Task: estimate the GGA-PBEsol result for randomly distributed Si vacancies in orthorhombic dinickel silicide (Ni2Si) (Pnma, no. 62) (3.1 defects per 100 lattice sites, i.e. 9% of the Si sublattice).
Answer: typical Si–Si NN distance 3.08 angstrom, typical interatomic distance from silicon to the closest nickel atom 2.28 angstrom and typical Ni–Ni NN distance 2.50 angstrom